Calculations on an O atom (bonded to 2 In and 2 Zn; 3.97 Å from the defect) at an O vacancy (charge 0; the missing O was bonded to 1 Ga and 2 Zn; nearest metals Ga at 1.6 Å, Zn at 1.7 Å, Zn at 2.1 Å, Zn at 2.9 Å and Ga at 3.0 Å) in amorphous InGaZnO4 of low density (5.24 g/cm³) with HSE06 on r2SCAN geometries (remark: such values missed their lab check; a learned potential made the glass; includes a lasting rearrangement of the glass) yield a ¹⁷O QCC (C_Q) of -1.09 MHz.